DFT results

1. 4H-SiC (P63mc) with Se on 1.56% of the Si sites (7.6×10²⁰ cm⁻³), periodic array of neutral dopants, site beside 4 C (quasi-cubic), at the undoped r2SCAN lattice, site symmetry 3m, no spin-orbit coupling: HSE06 on r2SCAN geometries (remark: not checked against measurements; another form is close in energy, and other methods may prefer it) theoretical average energy of the dopant-induced band in the gap above Ev 2.09 eV, theoretical in-gap impurity band minimum (energy above the VBM) 1.75 eV, theoretical in-gap impurity band maximum above the valence band edge 2.17 eV, proportion of in-gap impurity band states occupied by electrons 100 %, Se site-projected character of the impurity band (IB) within the bandgap 21 %, fraction of the in-gap impurity band localized on the nearest neighbors of Se 45 %
2. MgZnO2 (Pmc21) with 12.5% of the Zn sites occupied by Hf (2.6×10²¹ cm⁻³), ordered alloy, periodic array of neutral dopants, at the undoped r2SCAN lattice, no spin-orbit coupling: HSE06 on r2SCAN geometries (remark: not checked against measurements; the host is distorted throughout the cell) theoretical average energy of the dopant-induced band in the gap above Ev 3.22 eV, theoretical in-gap impurity band minimum (energy above the VBM) 2.62 eV, theoretical in-gap impurity band maximum above the valence band edge 3.37 eV, proportion of in-gap impurity band states occupied by electrons 100 %, Hf site-projected character of the impurity band (IB) within the bandgap 2 %, fraction of the in-gap impurity band localized on the nearest neighbors of Hf 2 %
3. Ge (Fd-3m) with Se on 1.56% of the Ge sites (6.8×10²⁰ cm⁻³), periodic array of neutral dopants, at the undoped r2SCAN lattice, no spin-orbit coupling, conduction band edge taken at L: HSE06 on r2SCAN geometries (remark: not checked against measurements; its carriers are neither clearly free nor bound) theoretical average energy of the dopant-induced band in the gap above Ev 0.60 eV, theoretical in-gap impurity band minimum (energy above the VBM) 0.05 eV, theoretical in-gap impurity band maximum above the valence band edge 0.77 eV, proportion of in-gap impurity band states occupied by electrons 100 %, Se site-projected character of the impurity band (IB) within the bandgap 9 %, fraction of the in-gap impurity band localized on the nearest neighbors of Se 30 %
4. S-substituted 4H-SiC (P63mc, 6.25% of C atoms replaced, dopant density 3.0×10²¹ cm⁻³), periodic array of neutral dopants, site beside 4 Si (hexagonal), at the undoped r2SCAN lattice, site symmetry 3m, no spin-orbit coupling: TASK on r2SCAN geometries (remark: not checked against measurements; the structure may be peculiar to so small a cell; another form is close in energy, and other methods may prefer it) theoretical average energy of the dopant-induced band in the gap above Ev 1.43 eV, theoretical in-gap impurity band minimum (energy above the VBM) 0.28 eV, theoretical in-gap impurity band maximum above the valence band edge 2.00 eV, proportion of in-gap impurity band states occupied by electrons 100 %, S site-projected character of the impurity band (IB) within the bandgap 8 %, fraction of the in-gap impurity band localized on the nearest neighbors of S 38 %